PBE0-D3(BJ)//ωB97X-D3(BJ) predicts that the NH2⁻ + RhF2 fragmentation channel in DEA to gaseous RhF2(NH2) (remark: not checked against measurements; a ground state's spin is unsure) has a 0 K thermochemical limit for the reaction of 1.34 eV.
LC-ωPBE-D3(BJ)/SMD//B3LYP-D4 gives hydrolysis of the Si–Ge bond in the SiGe cluster model Si(OH)3-GeH3 by H2O in aqueous solution (associative pathway in pure water, 3 extra explicit H2O) (remark: this method missed its lab check) a reactant-complex free energy at 25 °C, referenced to the free reactants of 18.4 kJ/mol, a G(first intermediate, adduct) − G(separated reactants) at 25 °C of 59.2 kJ/mol, a Gibbs energy of the Si–Ge cleavage/H-transfer transition state TS2 at 25 °C relative to the reactants at infinite separation of 94.4 kJ/mol, a G(INT2) − G(separated reactants) at 25 °C (bond broken, new group on the center) of 70.8 kJ/mol and a Gibbs energy ΔG of the post-reactive complex relative to the reactants at infinite separation (25 °C) of -75.3 kJ/mol.
r2SCAN on HSE06 geometries predicts that N incorporated on the O sublattice (N_O) in ordered Hf0.5Zr0.5O2 in Pc (polar orthorhombic phase, Hf and Zr in alternate (001) planes, charge 0, spin 1/2, on the O site with 2 Hf and 1 Zr at a mean 2.11 Å, about C1 symmetry, nucleus: O with 2 Hf at 2.13 to 2.26 Å and 2 Zr at 2.13 to 2.28 Å, 2.84 Å from the atom with the most spin) (remark: this charge is never the stable one) has a ¹⁷O quadrupolar coupling constant CQ of -1.22 MHz and a Voronoi atomic spin population ρ of 0.025 electrons.
LDA on r2SCAN+rVV10 geometries predicts that a free-standing (100) film of 8 cation layers cut from rock salt (Fm-3m) MgO (in-plane lattice relaxed, with areas as cut, bare) (remark: not checked against measurements) has a surface energy (mean of both faces) of 1.1 J/m², an energy relative to the bulk rock salt (Fm-3m) phase of 152.8 meV per cation and an abs. face-to-face vacuum-level offset of 0.00 eV.
r2SCAN+rVV10 gives a freestanding HfO2 membrane with (100) faces and 6 cation layers, derived from the centrosymmetric Pbcn polymorph (hkl relative to a 4.9 Å × 5.7 Å × 5.2 Å cell, unpassivated) (remark: the same calculation in HSE06 missed its lab check; the k-mesh can miss a band edge) an ionization energy from the bulk VBM averaged over both surfaces of 8.14 eV.
r2SCAN+rVV10 predicts that the reaction CoCl2* + PMe3(g) → CoCl2(PMe3)* at the added Co atom (originally bonded to 3 Co) on Co(0001) with an adatom (1.31 nm² cell) (remark: not checked against measurements; a state may be metastable) has a ΔE_uptake of the ligand of -2.05 eV.
LAK gives Sr3Al2Si2 (strontium aluminum silicide) in Immm (r2SCAN-relaxed structure, a < b < c) a ρ₀λ product along a (constant mean free path approximation) of 25.8 ×10⁻¹⁶ Ω m², a product of bulk resistivity and electron mean free path for current along b, with constant mean free path of 36.9 ×10⁻¹⁶ Ω m², a ρ₀λ product along c (constant mean free path approximation) of 546 ×10⁻¹⁶ Ω m² and a resistivity scaling figure of merit ρλ (constant-λ approximation, from orientation-averaged σ) of 44.3 ×10⁻¹⁶ Ω m².
r2SCAN+rVV10 on rescaled rev-vdW-DF2 geometries predicts that Ge in place of one Si atom in the top plane of the Ru/Si-terminated CsCl-type RuSi(110) surface (remark: the same calculation in rev-vdW-DF2 missed its lab check on pure metals) has a Ge_Si defect formation energy with chemical potentials from solid Ge and solid Si of 0.10 eV and a ΔE_seg (this site minus the equivalent site at 4.2 Å depth) of -0.90 eV.
r2SCAN+rVV10 gives an I atom (bonded to 3 Rh of the surface; one of 2 alike) of reacted SiH2I2 (split into SiH (on Rh), H (on Rh) and 2 × I (on Rh)) on clean Rh(111) (coverage = 1.01/nm2) (remark: other products may be lower) a shortest I–Rh bond length to the surface of 2.64 Å, a d_max(I–Rh_surf) of 2.68 Å and a vertical position with respect to the top non-H surface atom prior to adsorption of 2.2 Å.
r2SCAN gives a Zn atom (neighbours O at 1.85, 1.95 and 1.96 Å; nearest metal Ga at 3.01 Å; 2.14 Å from the defect) at an O vacancy (charge +1; the missing O was bonded to 1 Ga and 2 Zn; nearest metals Ga at 1.7 Å, Zn at 2.0 Å, Zn at 2.1 Å, Zn at 2.9 Å and Zn at 3.8 Å) in gallium zinc oxide (amorphous, 1 Ga per 1 Zn) (remark: a learned potential made the glass; this form is never the stable one in HSE06) a s-channel spin population in the atom's projector augmented-wave sphere of 0.000 electrons, a p spin population ρp inside the atom's PAW sphere of 0.010 electrons and a spin-up minus spin-down d occupation in the atom's PAW sphere of 0.015 electrons.
r2SCAN gives a Ga atom (bonded to 4 O; 3.85 Å from the defect) at interstitial H (charge -1; as H on metal; nearest metals Zn at 1.7 Å, Zn at 1.8 Å, Zn at 2.9 Å, In at 3.0 Å and Ga at 3.6 Å) in amorphous InGaZnO4 of low density (5.24 g/cm³) (remark: such values missed their lab check; a learned potential made the glass; usually not the lowest form at this charge; includes a lasting rearrangement of the glass) a C_Q(⁷¹Ga) of -27.5 MHz and a quadrupolar asymmetry parameter ηQ of 0.59.
r2SCAN gives a Ti vacancy (V_Ti) in TiN (titanium nitride) (remark: not checked against measurements) an isotropic elastic dipole (positive for lattice expansion) of -5.8 eV.
PBEsol gives B-substituted wurtzite Al0.75Sc0.25N (12.5% cation-site substitution) (0 GPa, Al30Sc12B6N48 quasirandom supercell, single configuration) a longitudinal bulk acoustic wave velocity along the c axis, open circuit of 8.98 km s⁻¹.
r2SCAN+rVV10 gives the reaction Mo(CO)6 → Mo(CO)5* + CO on Si0.5Ge0.5(100)(2×1) at 1 ML H coverage (one H on each dimer atom) (simulation cell cross-section 1.22 nm²) (remark: not checked against measurements; one random arrangement of the alloy) a reaction energy before product desorption, relative to the separated reactants of 0.30 eV, a reaction energy from the separated reactants to the separated products of 0.50 eV and a desorption energy E_des of the gas-phase product of 0.20 eV.
HSE06 ΔSCF on r2SCAN+rVV10 geometries gives a surface Al atom (bonded to 3 O, and to O of the adsorbate; 0.3 Å above the adsorbate-free surface's top heavy atom) beside intact adsorbed EtOH on clean α-Al2O3(0001) (coverage = 0.73/nm2) (remark: its calibration, in a metal, may not carry over) an Al 2p3/2 binding energy (referenced to the vacuum level of the adsorbate-free surface, calibrated to one measured line) of 78.55 eV.
one-shot HSE06 on r2SCAN+rVV10 orbitals and geometries predicts that a free-standing (100) film of 8 cation layers cut from anatase (I41/amd) TiO2 (2×1 cell, with 4 × (O replaced by 2 F) on each face per 72 Å² cell) (remark: not checked against measurements) has a surface energy (mean of both faces, relative to the crystal and free HF and H2O at 0 K) of -0.6 J/m², a ΔE_rxn per O exchanged for 2 F (clean-slab reference, HF consumed, H2O formed, negative if favored) of -1.406 eV and an IP − IP_bare (each from the bulk valence band edge and averaged over both faces) of 2.30 eV.